Calculated properties

compound; system; functional; remark; result
gaseous VO(NH2); name: amidooxovanadium; ωB97M-V//ωB97X-D3(BJ); not checked against measurements; "IP_ad 7.52 eV; EA_v 1.07 eV; adiabatic electron affinity (EA_a) 1.18 eV; E(neutral) − E(anion) at the anion's equilibrium geometry 1.24 eV"
isolated neutral Rh–I atom pair; state: lowest found, energy reference: free atoms; scalar-relativistic PBE0; not checked against measurements; "V(r = 0.35 Å) 8961.5 eV; V(r = 0.4 Å) 6193.5 eV; V(r = 0.45 Å) 4481.1 eV; V(r = 0.5 Å) 3334.5 eV; V(r = 0.6 Å) 1898.3 eV; V(r = 0.7 Å) 1095.0 eV"
AlN; Zn at the Al position (Zn_{Al}), global-minimum configuration found for each charge state; DD-r2SCAN; not checked against measurements; "transition level ε(+/0) measured from the VBM 0.56 eV; d(E_T − E_V)/dp, +1/0 level -4 meV/GPa; pressure derivative of the (+1/0) level depth below the conduction-band minimum 48 meV/GPa"
otherwise H-covered Si(001)-2×1, with its top layer of Ge; "reaction AsHC(CH3)3* → AsH2* + CH2C(CH3)2(g) (β-hydride elimination; the group's β H atom goes to the As atom that bore the alkyl) at the two atoms of one dimer (Ge-AsHC(CH3)3 and Ge-H), 2.36 nm² cell"; ωB97M-V//r2SCAN+rVV10; not checked against measurements; "ΔE_rxn (separated products) 1.17 eV; ΔE_r to the adsorbed product state, prior to desorption 0.95 eV; desorption energy of the gaseous product 0.22 eV"